## Na2BeO2 in Ibam, orthorhombic, ion: Na, by: vacancy, directions: 1
r2SCAN (on a learned potential's structures, which DFT didn't relax again where its forces were small, with any size correction from that potential's own relaxations) results
activation energy for sodium migration by the vacancy mechanism along the most favourable path: 0.01 eV